formula	system	functional	remark	result
Si4O5N2 on Si(001)	Si dangling bond (backed by three Si, a model of the Pb1 centre) near the interface, 1.0 Å into the Si from interface 2, total charge -1, reaction: Si-H + H in a bond of the channel → bare Si + H2	r²SCAN	one path at one site in one model; the bonds that change differ from those named; the same calculation in HSE06 missed its lab check	energy of the initial state relative to the neutral dangling bond alone, H2 in the gas and an electron at the conduction edge of Si -0.34 eV; energy of the transition state relative to the neutral dangling bond alone, H2 in the gas and an electron at the conduction edge of Si 0.97 eV; energy of the final state relative to the neutral dangling bond alone, H2 in the gas and an electron at the conduction edge of Si 0.52 eV
Si DB with Si_2O backbonding near the interface of HfO₂/SiO₂/Si(001)	0.6 Å into the Si from interface 1, the upper (001) face of Si against SiO2, total charge -1, reaction: Si-H + H in a bond of the channel → bare Si + H2	r²SCAN	one path at one site in one model; the bonds that change differ from those named; an end point may not be fully relaxed; the same calculation in HSE06 missed its lab check	energy of the initial state relative to the neutral dangling bond alone, H2 in the gas and an electron at the conduction edge of Si 1.16 eV; energy of the final state relative to the neutral dangling bond alone, H2 in the gas and an electron at the conduction edge of Si 0.02 eV
Si(001)/Si₂N₂O interface	Si dangling bond (backed by three Si, a centre of the Pb family) near the interface, 0.8 Å into the Si from interface 1, total charge -1, reaction: Si-H + H in a bond of the channel → bare Si + H2	HSE06	one path at one site in one model; the bonds that change differ from those named; this method missed its lab check	energy of the initial state relative to the neutral dangling bond alone, H2 in the gas and an electron at the conduction edge of Si 0.12 eV; energy of the transition state relative to the neutral dangling bond alone, H2 in the gas and an electron at the conduction edge of Si 1.20 eV; energy of the final state relative to the neutral dangling bond alone, H2 in the gas and an electron at the conduction edge of Si 0.88 eV